First-principles data

With GFN1-xTB (tight binding), we obtain for GaAl2As3 in I-4m2 (+1% uniaxial deformation along [001]) an elastic strain energy of 0.359 meV/atom and a uniaxial tensile stress (negative in compression) of 0.506 GPa.
Calculations on orthorhombic perovskite LaYO3 (under biaxial strain of +2.4% in the (001) plane, other dimensions fixed) with DFT (r2SCAN) yield an elastic strain energy of 16.80 meV/atom and an average in-plane normal stress (+ tensile, − compressive) of 6.963 GPa.